DFT results

* Sr6Au2N3Cl [P-3m1]: r²SCAN Eg (r2SCAN, no SOC) 0.88 eV
* Rb8Fe2O7 [P21/c]: r2SCAN+U modulus of rigidity (G) 16.5 GPa, elastic modulus (E) 43.1 GPa, Poisson coefficient 0.30, density 4.11 g/cc, bulk modulus B 36.3 GPa, universal anisotropy index A^U 0.32